Simulation summary

Ti2CuHg in P4mm
functional: r2SCAN
density: 9.09 g cm⁻³
energy above the convex hull of competing phases: 51 meV atom⁻¹
cohesion energy: 3.51 eV per atom
DOS at the Fermi level: 0.27 per eV per atom

Na2 S3 Sn2 in C2/c
functional: r²SCAN+rVV10
formation energy per atom: -0.89 eV per atom

NC-Si-Si-CN dimer structure (ε = +1.5%)
functional: PBE
strain and crowding energy E<sub>strain</sub>+crowding: 0.47 eV per dimer
IE: 8.43 eV

Ag2 Br4 Zn1 in Fddd
functional: r²SCAN+D4
cell volume per atom: 28.2 Å³/atom

Bi1 Cs8 Te1 in P4mm
functional: rev-vdW-DF2
density: 3.22 g cm⁻³
DOS at the Fermi level: 0.463 per eV per atom

OH/Ge(111) under +1% strain
functional: LDA
remark: counted from the hydrogen-terminated face
surface stress change: -0.222 N/m

barium in Ga<sub>24</sub>In<sub>12</sub>N<sub>36</sub> of thickness 30 nm
functional: HSE06 configuration-coordinate curves
classical barrier for electron capture: 0.109 eV

Al1 Mg2 O6 P1 in C2/m
functional: r2SCAN
computed direct gap E<sub>g</sub>^dir: 5.16 eV